Relaxed structures from a DFT study of C on Si's site at the C core of the basal 30° Shockley partial in SiC (P63mc)

They can include metastable forms and reference structures, such as a clean host or a free molecule. Learned potentials proposed many of the starting structures, and made any amorphous part.

The defect in the dipole's cell (C449Si447, charge -1, net moment 1 μB), relaxed in r2SCAN:
896
Lattice="19.1785 -20.1684 -0.681 18.2296 20.1684 0.7312 0 0 12.3107" pbc="T T T"
Si 20.815 -2.199 0.137
C 15.402 -0.343 0.096
Si 11.774 0.243 0.142
C 17.268 -17.957 0.191
Si 20.837 -17.333 0.193
C 20.885 -15.441 0.248
C 20.898 -5.353 0.246
Si 19.104 -4.728 0.235
C 19.052 -2.834 0.164
C 24.432 -2.799 0.188
Si 15.487 -2.23 0.208
Si 26.208 -2.137 0.198
C 15.551 -15.435 0.287
Si 19.113 -14.809 0.26
C 19.139 -12.913 0.292
C 24.497 -12.921 0.313
Si 15.584 -12.287 0.327
Si 20.924 -12.289 0.292
C 15.592 -10.404 0.327
C 20.931 -10.397 0.304
Si 17.37 -9.773 0.305
Si 22.713 -9.761 0.323
C 17.365 -7.882 0.289
C 22.706 -7.86 0.318
Si 15.585 -7.264 0.306
Si 20.918 -7.243 0.286
C 15.569 -5.386 0.282
Si 13.787 -4.774 0.335
Si 24.473 -4.696 0.28
C 13.755 -2.905 0.315
C 13.804 -12.904 0.367
C 10.257 -10.388 0.43
C 26.286 -10.402 0.382
Si 12.037 -9.77 0.38
Si 28.07 -9.771 0.446
C 12.035 -7.89 0.364
Si 10.258 -7.268 0.42
Si 26.285 -7.212 0.391
C 10.257 -5.398 0.429
C 26.281 -5.3 0.359
C 28.067 -7.857 0.474
Si 8.487 -4.764 0.51
Si 29.896 -4.701 0.543
Si 10.242 -2.263 0.461
C 10.226 -0.487 0.5
C 31.674 -5.353 0.595
C 8.485 -2.899 0.568
C 29.94 -2.803 0.604
Si 5.019 -2.212 0.648
C 3.231 -2.839 0.664
Si 31.754 -2.193 0.69
C 5.099 -0.319 0.733
Si 8.661 0.258 0.736
C 31.879 -0.298 0.837
Si 3.343 0.314 0.767
Si 35.423 0.32 0.837
Si 30.142 0.344 0.911
C 3.426 2.205 0.87
Si 7.042 2.799 0.94
C 8.815 2.145 1.002
C 30.201 2.242 1.026
Si 33.739 2.845 0.962
C 7.078 4.697 0.994
Si 5.298 5.343 0.963
Si 7.109 7.86 1.037
Si 28.479 2.972 1.143
Si 10.691 5.287 1.112
Si 32.016 5.375 1.071
C 10.686 7.206 1.117
C 12.49 4.666 1.239
C 28.489 4.828 1.164
Si 26.709 5.423 1.241
C 26.708 7.3 1.233
Si 12.469 7.838 1.192
Si 28.487 7.909 1.174
C 12.465 9.744 1.208
Si 24.929 10.409 1.228
C 24.935 12.291 1.222
Si 12.473 12.919 1.245
C 24.997 2.253 1.316
Si 12.514 2.76 1.324
C 23.181 4.754 1.322
Si 16.068 5.338 1.315
Si 21.402 5.374 1.341
C 16.048 7.238 1.273
C 21.384 7.266 1.307
Si 17.824 7.872 1.298
Si 23.154 7.901 1.284
C 17.817 9.762 1.289
C 23.151 9.781 1.266
Si 14.247 10.382 1.256
Si 19.596 10.399 1.291
C 14.253 12.286 1.279
C 19.605 12.293 1.299
Si 17.829 12.914 1.307
Si 23.165 12.919 1.269
C 17.855 14.804 1.339
C 23.183 14.801 1.299
Si 16.084 15.436 1.338
Si 21.42 15.437 1.337
Si 25.071 0.353 1.438
C 14.34 2.177 1.415
C 19.704 2.215 1.426
Si 17.911 2.832 1.422
Si 23.221 2.866 1.372
C 17.861 4.723 1.351
C 16.134 17.333 1.4
Si 17.926 17.964 1.417
C 23.341 -0.296 1.528
Si 19.805 0.32 1.537
C 18.003 19.859 1.494
C 18.062 -0.323 1.58
Si 14.475 0.28 1.617
C 19.929 -17.958 1.719
Si 18.166 -17.329 1.739
C 16.4 -2.851 1.745
C 21.729 -2.821 1.699
Si 18.15 -2.211 1.694
Si 23.499 -2.181 1.692
C 12.744 -0.371 1.741
C 18.213 -15.439 1.794
Si 16.445 -14.805 1.825
Si 21.788 -14.812 1.797
C 21.815 -12.912 1.829
Si 18.251 -12.29 1.836
Si 23.603 -12.291 1.85
C 18.26 -10.402 1.843
Si 20.038 -9.767 1.84
C 20.032 -7.872 1.828
Si 18.249 -7.253 1.821
C 18.229 -5.366 1.787
C 23.582 -5.333 1.822
Si 16.443 -4.742 1.803
Si 21.781 -4.717 1.779
C 27.207 -2.721 1.818
Si 12.845 -2.249 1.839
C 16.469 -12.913 1.857
Si 12.923 -12.274 1.916
C 12.928 -10.398 1.911
C 23.608 -10.394 1.869
Si 14.705 -9.774 1.872
Si 25.393 -9.759 1.912
C 14.701 -7.889 1.855
C 25.388 -7.847 1.919
Si 12.92 -7.277 1.895
Si 23.597 -7.229 1.862
C 12.909 -5.408 1.887
Si 27.191 -4.655 1.904
Si 9.366 -9.768 1.977
C 9.366 -7.894 1.964
Si 7.593 -7.268 2.026
Si 28.966 -7.227 2.031
Si 11.134 -4.779 1.965
C 11.108 -2.907 1.995
C 7.599 -5.398 2.052
C 28.976 -5.32 2.05
Si 5.842 -4.743 2.11
Si 7.65 -2.24 2.135
Si 29.052 -2.16 2.145
Si 32.583 -4.725 2.159
C 5.867 -2.854 2.173
C 32.633 -2.827 2.228
Si 2.356 -2.206 2.215
Si 34.434 -2.202 2.266
C 2.426 -0.311 2.288
C 7.727 -0.35 2.257
Si 0.672 0.319 2.313
Si 5.988 0.297 2.301
Si 27.634 0.55 2.349
C 34.521 -0.307 2.365
Si 32.763 0.328 2.402
C 6.105 2.188 2.445
Si 4.336 2.827 2.43
C 29.273 -0.293 2.456
C 32.844 2.219 2.496
C 4.386 4.721 2.486
Si 9.768 2.724 2.606
Si 31.092 2.861 2.567
C 9.785 4.649 2.62
C 31.124 4.75 2.616
Si 7.996 5.311 2.554
C 8.005 7.225 2.581
Si 9.791 7.846 2.646
C 27.618 2.369 2.706
Si 29.369 5.42 2.696
C 13.372 7.224 2.747
C 29.375 7.296 2.705
C 9.786 9.754 2.675
Si 11.57 10.386 2.739
Si 25.85 2.919 2.826
C 25.826 4.793 2.799
Si 13.389 5.318 2.778
Si 24.052 5.399 2.845
C 18.719 7.254 2.845
C 24.042 7.284 2.821
Si 15.151 7.859 2.801
Si 20.492 7.885 2.844
Si 25.817 7.908 2.778
C 15.143 9.754 2.801
C 20.486 9.772 2.828
C 25.816 9.782 2.76
Si 16.925 10.391 2.826
Si 22.264 10.407 2.809
C 11.57 12.296 2.768
C 16.933 12.289 2.841
C 22.271 12.295 2.811
Si 15.154 12.912 2.828
Si 20.499 12.918 2.839
C 11.596 2.124 2.865
C 22.355 2.231 2.931
Si 15.234 2.816 2.938
C 15.188 4.708 2.856
C 20.525 4.736 2.891
Si 18.741 5.359 2.884
C 15.18 14.805 2.861
C 20.521 14.804 2.87
Si 18.754 15.437 2.887
C 18.799 17.331 2.945
C 26.053 -0.247 2.992
Si 22.443 0.336 3.049
C 17.039 2.205 2.973
Si 20.573 2.847 2.951
C 20.698 -0.31 3.098
Si 17.159 0.309 3.1
C 19.052 -2.833 3.248
Si 20.813 -2.198 3.219
C 15.43 -0.336 3.153
C 17.268 -17.957 3.269
Si 20.831 -17.33 3.271
C 20.882 -15.439 3.326
Si 19.111 -14.808 3.338
C 20.897 -5.353 3.326
Si 19.105 -4.728 3.315
C 24.448 -2.786 3.264
Si 15.5 -2.223 3.275
Si 26.236 -2.117 3.282
Si 11.773 0.231 3.258
C 15.551 -15.435 3.364
C 13.805 -12.904 3.444
C 19.138 -12.912 3.37
C 24.496 -12.92 3.39
Si 15.584 -12.289 3.404
Si 20.923 -12.288 3.37
C 15.594 -10.406 3.405
C 20.931 -10.397 3.382
Si 17.37 -9.772 3.383
Si 22.713 -9.762 3.402
C 12.036 -7.898 3.445
C 17.366 -7.881 3.366
C 22.706 -7.861 3.397
Si 15.586 -7.262 3.383
Si 20.918 -7.243 3.365
C 15.572 -5.38 3.358
C 26.283 -5.299 3.435
Si 13.79 -4.763 3.399
Si 24.479 -4.689 3.358
C 13.763 -2.879 3.361
C 10.256 -10.389 3.508
C 26.287 -10.401 3.46
Si 12.037 -9.775 3.459
Si 28.07 -9.77 3.524
Si 10.253 -7.29 3.495
Si 26.285 -7.212 3.468
C 10.249 -5.431 3.504
C 28.067 -7.856 3.552
Si 8.481 -4.786 3.589
Si 29.895 -4.702 3.625
Si 10.239 -2.326 3.59
C 31.673 -5.353 3.674
C 8.476 -2.915 3.651
C 3.217 -2.843 3.742
C 29.936 -2.805 3.694
Si 4.995 -2.215 3.727
Si 31.75 -2.189 3.775
C 5.052 -0.321 3.81
Si 3.315 0.316 3.843
Si 8.576 0.256 3.848
C 31.86 -0.294 3.933
Si 35.425 0.32 3.915
C 3.417 2.207 3.948
Si 30.102 0.352 4.006
Si 7.027 2.803 4.017
Si 33.739 2.846 4.039
Si 5.295 5.345 4.04
C 8.802 2.139 4.077
C 30.204 2.24 4.11
C 7.076 4.699 4.071
Si 32.017 5.375 4.148
Si 7.109 7.861 4.114
C 10.208 -0.514 4.15
Si 28.473 2.929 4.23
C 28.485 4.804 4.246
Si 10.694 5.295 4.184
C 10.688 7.212 4.193
C 12.497 4.685 4.308
Si 26.71 5.417 4.32
C 26.708 7.297 4.311
Si 12.471 7.846 4.272
Si 28.486 7.909 4.252
C 12.465 9.749 4.287
C 23.15 9.779 4.344
Si 14.248 10.385 4.334
Si 24.928 10.405 4.307
C 24.931 12.285 4.304
Si 12.473 12.919 4.323
Si 23.162 12.914 4.348
C 24.996 2.263 4.391
Si 12.527 2.787 4.383
Si 23.221 2.867 4.447
C 17.862 4.725 4.432
C 23.18 4.755 4.399
Si 16.071 5.345 4.395
Si 21.401 5.374 4.418
C 16.05 7.243 4.353
C 21.382 7.266 4.385
Si 17.825 7.874 4.377
Si 23.152 7.9 4.361
C 17.818 9.764 4.367
Si 19.597 10.4 4.369
C 14.254 12.288 4.357
C 19.606 12.293 4.378
Si 17.83 12.914 4.385
C 17.856 14.804 4.417
C 23.176 14.795 4.378
Si 16.084 15.436 4.416
Si 21.413 15.434 4.415
Si 25.111 0.371 4.5
C 14.352 2.19 4.483
C 19.703 2.216 4.507
Si 17.912 2.834 4.502
C 16.135 17.332 4.477
Si 17.927 17.964 4.495
C 23.362 -0.288 4.59
Si 19.796 0.321 4.622
C 18.005 19.859 4.573
C 12.842 -0.368 4.742
C 18.044 -0.318 4.67
Si 14.529 0.295 4.662
C 19.929 -17.958 4.799
Si 18.166 -17.329 4.818
C 16.389 -2.839 4.83
C 21.734 -2.818 4.776
Si 18.144 -2.207 4.776
Si 23.505 -2.173 4.765
C 18.213 -15.439 4.872
Si 16.444 -14.805 4.904
Si 21.786 -14.81 4.875
C 16.469 -12.913 4.936
C 21.814 -12.911 4.907
Si 18.25 -12.289 4.915
Si 23.604 -12.293 4.928
C 18.259 -10.401 4.921
C 23.609 -10.394 4.947
Si 14.707 -9.776 4.95
Si 20.038 -9.767 4.919
C 14.708 -7.894 4.932
C 20.03 -7.871 4.906
Si 18.246 -7.251 4.9
Si 23.598 -7.229 4.938
C 18.225 -5.363 4.866
C 23.583 -5.334 4.896
Si 16.438 -4.734 4.883
Si 21.784 -4.715 4.856
C 27.198 -2.731 4.899
Si 12.873 -2.257 4.891
Si 12.924 -12.274 4.994
C 12.929 -10.399 4.989
Si 25.393 -9.76 4.99
C 9.364 -7.897 5.047
C 25.388 -7.846 4.997
Si 12.932 -7.283 4.971
C 12.933 -5.416 4.96
Si 11.156 -4.838 5.022
Si 27.189 -4.659 4.983
C 11.17 -3.012 5.02
Si 9.365 -9.771 5.057
Si 7.591 -7.272 5.106
Si 28.966 -7.228 5.11
C 7.594 -5.401 5.131
C 28.974 -5.323 5.129
Si 5.834 -4.75 5.187
Si 32.585 -4.726 5.236
C 5.846 -2.865 5.247
Si 7.608 -2.245 5.204
Si 29.023 -2.149 5.224
C 32.638 -2.83 5.303
Si 2.355 -2.206 5.298
Si 34.436 -2.202 5.343
C 7.608 -0.355 5.311
C 2.428 -0.311 5.377
C 34.528 -0.307 5.441
Si 0.671 0.318 5.397
Si 5.923 0.304 5.375
C 29.161 -0.263 5.517
Si 32.775 0.33 5.471
C 6.091 2.192 5.521
Si 4.328 2.833 5.507
C 32.848 2.22 5.574
Si 31.096 2.863 5.641
C 4.383 4.724 5.564
Si 7.997 5.311 5.629
Si 9.785 2.74 5.664
C 9.789 4.656 5.689
C 31.125 4.752 5.693
C 8.005 7.225 5.658
Si 9.791 7.847 5.723
C 27.59 2.373 5.78
Si 29.37 5.422 5.765
C 13.371 7.223 5.828
C 29.376 7.298 5.78
C 9.786 9.754 5.753
C 25.815 9.781 5.839
Si 11.569 10.387 5.818
C 11.57 12.297 5.847
C 10.235 -0.518 5.892
C 11.624 2.159 5.903
Si 25.835 2.93 5.901
C 15.186 4.712 5.936
C 25.82 4.799 5.878
Si 13.387 5.317 5.861
Si 24.049 5.403 5.923
C 18.72 7.255 5.924
C 24.04 7.286 5.899
Si 15.151 7.859 5.881
Si 20.492 7.885 5.922
Si 25.816 7.907 5.856
C 15.143 9.754 5.879
C 20.487 9.772 5.907
Si 16.925 10.391 5.904
Si 22.264 10.407 5.888
C 16.933 12.289 5.919
C 22.272 12.295 5.892
Si 15.154 12.912 5.906
Si 20.499 12.918 5.918
C 15.181 14.805 5.939
C 25.947 -0.284 6.048
C 22.358 2.231 6.009
Si 15.23 2.823 6.017
Si 20.575 2.847 6.03
C 20.526 4.736 5.97
Si 18.742 5.359 5.963
C 20.521 14.804 5.951
Si 18.754 15.437 5.967
C 18.798 17.331 6.026
Si 22.455 0.336 6.118
Si 27.59 0.554 6.143
C 17.031 2.208 6.053
C 20.706 -0.31 6.173
Si 11.85 0.279 6.16
Si 17.13 0.314 6.195
C 17.268 -17.957 6.348
C 19.052 -2.832 6.325
C 24.432 -2.799 6.344
Si 20.816 -2.198 6.296
C 15.372 -0.319 6.262
Si 20.834 -17.332 6.351
C 15.55 -15.435 6.443
C 20.884 -15.44 6.404
Si 19.112 -14.808 6.416
C 19.139 -12.913 6.448
Si 20.924 -12.289 6.448
C 17.362 -7.877 6.445
Si 20.918 -7.243 6.443
C 15.561 -5.368 6.437
C 20.897 -5.352 6.403
Si 19.104 -4.727 6.393
Si 24.473 -4.696 6.436
Si 15.486 -2.206 6.364
Si 26.208 -2.137 6.354
C 13.804 -12.904 6.523
C 24.499 -12.924 6.468
Si 15.584 -12.288 6.483
C 15.593 -10.405 6.485
C 20.931 -10.397 6.46
C 26.287 -10.403 6.538
Si 12.037 -9.773 6.536
Si 17.368 -9.77 6.461
Si 22.713 -9.762 6.48
C 12.035 -7.894 6.519
C 22.706 -7.86 6.474
Si 15.581 -7.255 6.461
Si 26.285 -7.212 6.547
C 26.281 -5.3 6.515
Si 13.779 -4.738 6.485
C 13.737 -2.83 6.458
Si 10.26 -2.321 6.486
C 10.257 -10.39 6.588
Si 28.071 -9.771 6.603
C 28.067 -7.857 6.63
Si 10.254 -7.285 6.576
C 10.252 -5.422 6.578
Si 8.487 -4.775 6.656
Si 29.896 -4.701 6.698
C 8.493 -2.899 6.695
C 31.674 -5.353 6.751
C 3.224 -2.841 6.825
C 29.94 -2.803 6.759
Si 5.006 -2.215 6.812
Si 31.755 -2.193 6.845
Si 8.669 0.242 6.757
C 5.071 -0.322 6.912
Si 3.326 0.314 6.937
C 31.88 -0.298 6.993
Si 35.421 0.32 6.995
C 3.422 2.206 7.029
Si 30.142 0.344 7.066
C 8.833 2.118 7.124
Si 7.043 2.787 7.084
Si 33.738 2.845 7.118
C 7.085 4.688 7.144
Si 5.301 5.339 7.117
C 30.201 2.242 7.182
Si 32.016 5.375 7.227
Si 7.11 7.859 7.192
Si 28.479 2.973 7.299
C 28.489 4.828 7.32
Si 10.691 5.294 7.262
C 10.687 7.21 7.27
Si 28.487 7.907 7.331
C 12.486 4.674 7.391
Si 26.708 5.423 7.397
C 16.05 7.242 7.432
C 26.707 7.3 7.389
Si 12.47 7.844 7.353
Si 23.153 7.901 7.44
C 12.464 9.748 7.366
C 17.818 9.763 7.445
C 23.151 9.78 7.423
Si 14.248 10.384 7.413
Si 19.597 10.4 7.447
Si 24.929 10.407 7.387
C 14.254 12.287 7.435
C 24.933 12.289 7.386
Si 12.473 12.919 7.401
Si 23.163 12.916 7.429
C 24.997 2.254 7.472
Si 12.511 2.777 7.451
Si 23.221 2.866 7.528
C 17.861 4.725 7.51
C 23.181 4.754 7.478
Si 16.07 5.344 7.476
Si 21.402 5.374 7.497
C 21.383 7.266 7.463
Si 17.825 7.873 7.456
C 19.605 12.293 7.456
Si 17.829 12.914 7.463
C 17.855 14.804 7.496
C 23.18 14.797 7.462
Si 16.083 15.436 7.494
Si 21.416 15.435 7.496
Si 25.072 0.353 7.594
C 14.334 2.207 7.563
C 19.701 2.216 7.584
Si 17.909 2.835 7.581
C 16.133 17.332 7.557
Si 17.925 17.964 7.575
C 18.046 -0.32 7.74
C 23.342 -0.296 7.685
Si 19.796 0.32 7.695
C 18.001 19.859 7.655
Si 23.5 -2.181 7.848
Si 14.409 0.326 7.774
C 19.93 -17.959 7.876
Si 18.167 -17.329 7.895
C 18.213 -15.439 7.95
C 18.224 -5.363 7.943
Si 21.782 -4.717 7.935
C 16.387 -2.842 7.902
C 21.731 -2.822 7.856
Si 18.142 -2.209 7.851
C 12.577 -0.251 7.895
Si 16.445 -14.805 7.981
Si 21.792 -14.815 7.952
C 16.47 -12.913 8.013
C 21.817 -12.915 7.984
Si 18.25 -12.289 7.992
Si 23.605 -12.294 8.005
C 18.259 -10.4 7.998
C 23.609 -10.395 8.024
Si 14.703 -9.77 8.027
Si 20.037 -9.766 7.996
C 14.698 -7.883 8.008
C 20.03 -7.87 7.983
Si 12.919 -7.266 8.045
Si 18.246 -7.25 7.977
Si 23.597 -7.23 8.017
C 12.906 -5.389 8.031
C 23.582 -5.334 7.977
Si 16.437 -4.733 7.958
C 27.207 -2.721 7.973
Si 12.806 -2.187 7.992
Si 12.923 -12.273 8.073
C 12.928 -10.396 8.067
Si 9.366 -9.766 8.136
Si 25.393 -9.761 8.068
C 9.367 -7.891 8.126
C 25.388 -7.848 8.075
Si 11.132 -4.77 8.09
Si 27.192 -4.655 8.06
C 11.102 -2.888 8.06
Si 7.597 -7.258 8.186
Si 28.966 -7.227 8.187
C 7.611 -5.38 8.212
C 28.976 -5.32 8.206
Si 5.85 -4.737 8.266
Si 32.583 -4.725 8.314
C 5.889 -2.847 8.324
Si 7.679 -2.23 8.277
Si 29.052 -2.16 8.3
C 32.633 -2.827 8.383
Si 2.357 -2.206 8.376
Si 34.433 -2.202 8.422
C 7.822 -0.346 8.363
Si 6.038 0.293 8.44
C 2.425 -0.311 8.455
C 34.52 -0.307 8.522
Si 0.672 0.319 8.475
Si 27.635 0.551 8.504
C 29.273 -0.294 8.611
Si 32.762 0.329 8.558
C 6.125 2.182 8.598
Si 4.347 2.821 8.584
C 4.392 4.716 8.641
C 32.843 2.219 8.652
Si 9.767 2.72 8.732
Si 31.091 2.861 8.723
Si 7.999 5.304 8.707
C 8.006 7.22 8.735
C 9.79 4.64 8.764
C 31.123 4.75 8.772
Si 9.791 7.842 8.802
C 9.786 9.751 8.831
C 11.509 0.407 8.853
C 11.565 1.99 8.916
C 27.619 2.37 8.862
Si 13.381 5.303 8.94
Si 29.369 5.42 8.852
C 13.369 7.214 8.906
C 29.376 7.297 8.862
Si 25.817 7.909 8.934
C 25.817 9.782 8.918
Si 11.569 10.386 8.896
C 11.57 12.296 8.924
Si 25.85 2.92 8.981
C 15.184 4.707 9.015
C 20.525 4.736 9.047
C 25.826 4.793 8.954
Si 18.741 5.359 9.042
Si 24.053 5.4 9
C 18.72 7.254 9.002
C 24.043 7.285 8.977
Si 15.148 7.855 8.959
Si 20.492 7.885 9
C 15.142 9.752 8.957
C 20.487 9.772 8.985
Si 16.924 10.39 8.982
Si 22.264 10.408 8.967
C 16.932 12.288 8.997
C 22.271 12.295 8.97
Si 15.153 12.911 8.984
Si 20.499 12.918 8.996
C 15.179 14.805 9.017
C 20.521 14.804 9.029
Si 18.754 15.437 9.045
C 26.054 -0.247 9.147
C 17.026 2.203 9.129
C 22.354 2.231 9.086
Si 15.223 2.817 9.1
Si 20.572 2.847 9.108
C 18.8 17.331 9.103
Si 22.442 0.336 9.203
C 15.367 -0.336 9.298
C 20.696 -0.311 9.25
Si 17.124 0.307 9.253
C 17.268 -17.957 9.425
Si 20.839 -17.334 9.426
C 19.049 -2.834 9.402
C 24.449 -2.787 9.42
Si 15.473 -2.222 9.428
Si 20.812 -2.199 9.373
Si 26.236 -2.118 9.437
C 15.551 -15.435 9.519
C 20.887 -15.442 9.481
Si 19.113 -14.81 9.493
C 19.14 -12.914 9.525
C 24.498 -12.923 9.545
Si 20.925 -12.29 9.525
C 20.931 -10.397 9.537
Si 17.368 -9.77 9.538
C 17.361 -7.877 9.522
Si 15.579 -7.256 9.538
Si 20.917 -7.243 9.52
C 15.558 -5.372 9.511
C 20.896 -5.353 9.481
Si 19.103 -4.728 9.47
Si 24.48 -4.689 9.513
C 13.723 -2.854 9.511
C 10.482 -0.32 9.469
C 13.805 -12.903 9.6
Si 15.584 -12.286 9.56
C 15.592 -10.402 9.56
C 26.287 -10.404 9.615
Si 12.037 -9.768 9.613
Si 22.713 -9.763 9.557
C 12.035 -7.887 9.596
C 22.705 -7.861 9.552
Si 10.258 -7.267 9.649
Si 26.286 -7.213 9.623
C 26.283 -5.3 9.59
Si 13.774 -4.746 9.55
Si 10.329 -2.216 9.633
C 10.257 -10.386 9.665
Si 28.071 -9.772 9.68
C 28.067 -7.858 9.707
C 10.263 -5.396 9.651
Si 8.509 -4.739 9.741
C 31.673 -5.354 9.829
Si 29.894 -4.702 9.781
C 8.543 -2.843 9.791
C 29.936 -2.805 9.849
C 3.234 -2.838 9.897
Si 5.022 -2.211 9.881
Si 31.749 -2.189 9.93
C 5.102 -0.319 9.956
Si 3.345 0.314 9.996
Si 8.755 0.297 9.967
C 31.859 -0.294 10.089
Si 35.424 0.32 10.072
C 3.43 2.204 10.103
Si 30.101 0.352 10.162
C 8.834 2.162 10.231
Si 7.048 2.799 10.174
Si 33.739 2.845 10.195
C 7.083 4.696 10.225
Si 5.301 5.341 10.196
C 30.203 2.24 10.266
Si 10.691 5.272 10.34
Si 32.017 5.375 10.304
C 10.688 7.197 10.347
Si 7.111 7.858 10.27
Si 28.473 2.929 10.385
C 12.477 4.613 10.442
C 28.485 4.804 10.402
Si 12.467 7.838 10.428
Si 28.487 7.911 10.409
C 12.463 9.744 10.443
C 24.996 2.263 10.546
Si 12.497 2.671 10.526
Si 26.711 5.418 10.475
C 16.05 7.237 10.509
C 21.384 7.267 10.54
C 26.709 7.298 10.466
Si 17.825 7.872 10.533
Si 23.154 7.901 10.517
C 17.817 9.762 10.523
C 23.152 9.781 10.5
Si 14.246 10.382 10.49
Si 19.596 10.399 10.525
Si 24.929 10.41 10.463
C 14.253 12.285 10.512
C 19.605 12.293 10.534
C 24.934 12.292 10.46
Si 12.473 12.918 10.479
Si 17.829 12.913 10.541
Si 23.165 12.92 10.504
C 23.184 14.802 10.534
C 14.336 2.161 10.635
Si 23.222 2.867 10.602
C 17.86 4.722 10.587
C 23.181 4.755 10.554
Si 16.069 5.339 10.552
Si 21.402 5.374 10.573
C 17.855 14.803 10.573
Si 16.084 15.436 10.572
Si 21.42 15.438 10.571
C 16.135 17.332 10.633
C 23.362 -0.288 10.744
Si 25.111 0.371 10.654
C 19.699 2.214 10.661
Si 17.907 2.83 10.658
Si 17.927 17.964 10.651
C 18.003 19.859 10.731
C 18.036 -0.323 10.811
Si 14.483 0.277 10.832
Si 19.79 0.318 10.77
C 21.734 -2.819 10.929
Si 18.137 -2.211 10.926
Si 23.505 -2.173 10.919
C 19.933 -17.96 10.952
Si 18.168 -17.33 10.972
C 18.214 -15.44 11.027
Si 21.79 -14.813 11.03
C 18.222 -5.364 11.02
Si 16.433 -4.739 11.035
Si 21.784 -4.716 11.011
C 16.379 -2.846 10.976
Si 16.445 -14.806 11.058
C 16.469 -12.913 11.09
C 21.816 -12.913 11.062
Si 12.923 -12.272 11.149
Si 18.251 -12.29 11.069
Si 23.605 -12.293 11.083
C 12.928 -10.395 11.144
C 18.259 -10.402 11.075
C 23.609 -10.394 11.102
Si 14.704 -9.771 11.104
Si 20.038 -9.767 11.073
Si 25.393 -9.76 11.145
C 14.7 -7.886 11.086
C 20.03 -7.871 11.06
Si 12.921 -7.267 11.124
Si 18.246 -7.252 11.055
Si 23.598 -7.23 11.093
C 12.913 -5.394 11.113
C 23.583 -5.334 11.051
Si 27.189 -4.659 11.138
C 27.198 -2.731 11.054
Si 12.863 -2.29 11.097
Si 9.367 -9.761 11.212
C 9.37 -7.881 11.2
C 25.388 -7.847 11.152
Si 11.136 -4.768 11.181
C 11.121 -2.904 11.187
C 12.865 -0.468 11.156
Si 7.598 -7.255 11.256
Si 28.966 -7.229 11.265
C 7.61 -5.379 11.278
C 28.974 -5.324 11.284
Si 5.85 -4.735 11.341
Si 32.584 -4.726 11.391
C 5.884 -2.848 11.398
Si 2.364 -2.205 11.449
Si 7.669 -2.215 11.363
Si 29.023 -2.149 11.379
C 7.743 -0.33 11.447
C 32.638 -2.83 11.459
Si 34.436 -2.202 11.498
C 2.441 -0.311 11.524
Si 0.679 0.318 11.548
Si 6.006 0.303 11.51
C 34.527 -0.307 11.596
Si 32.774 0.33 11.627
C 29.161 -0.263 11.672
C 6.112 2.192 11.676
C 32.847 2.22 11.729
Si 4.342 2.827 11.662
C 4.388 4.72 11.719
Si 9.788 2.725 11.847
Si 31.095 2.864 11.797
C 31.125 4.752 11.848
Si 8 5.308 11.789
C 8.005 7.222 11.814
C 27.59 2.373 11.935
C 9.789 4.648 11.853
Si 29.37 5.423 11.92
C 29.377 7.298 11.935
Si 9.792 7.84 11.879
C 9.786 9.75 11.907
C 25.82 4.8 12.034
Si 13.374 5.281 12.004
C 13.365 7.201 11.976
Si 15.145 7.85 12.034
Si 25.818 7.91 12.01
C 15.14 9.748 12.034
C 25.818 9.785 11.993
Si 11.569 10.385 11.973
Si 22.264 10.408 12.043
C 11.57 12.295 12.002
C 22.272 12.297 12.045
C 11.612 2.125 12.089
Si 25.835 2.93 12.056
C 15.181 4.695 12.088
C 20.526 4.736 12.123
Si 18.742 5.358 12.117
Si 24.05 5.403 12.078
C 18.721 7.253 12.078
C 24.042 7.288 12.054
Si 20.493 7.885 12.077
C 20.487 9.772 12.062
Si 16.923 10.388 12.059
C 16.931 12.287 12.074
Si 15.153 12.911 12.061
Si 20.499 12.919 12.072
C 15.18 14.804 12.094
C 20.523 14.806 12.104
Si 18.755 15.437 12.121
C 25.947 -0.284 12.203
C 17.028 2.2 12.207
C 22.358 2.231 12.162
Si 15.219 2.801 12.174
Si 20.574 2.846 12.184
C 18.803 17.332 12.179
C 20.705 -0.311 12.322
Si 17.141 0.305 12.342
Si 22.454 0.336 12.27
Si 27.589 0.554 12.298
